Calculated properties

| Formula | Symmetry | Functional | Result |
|---|---|---|---|
| monoclinic Mg2CdO3 | Cc | r2SCAN with spin–orbit coupling | hole-band spin splitting 4 meV; spin-splitting energy ΔE (CB) 0.00 meV |
| hexagonal Tb2Mn3Cu9P7 | P-6 | r²SCAN | plasma frequency ωp 1.06 eV; Fermi velocity vF (rms) 2.77 ×10⁵ m/s; bulk resistivity × electron mean free path 129 ×10⁻¹⁶ Ω m²; minimum plasma energy ħω_p 0.79 eV; max. plasma freq. 1.45 eV; ρλ product along the best axis 71.0 ×10⁻¹⁶ Ω m² |
| tetragonal AcCoPH | P4/nmm | r²SCAN | magnetization 0.13 T; spin polarization of the density of states at the Fermi level 5 % |
| C20H13BrO2S | P-1 | HSE | computed smallest direct gap 3.40 eV; computed Eg (with SOC) 3.36 eV |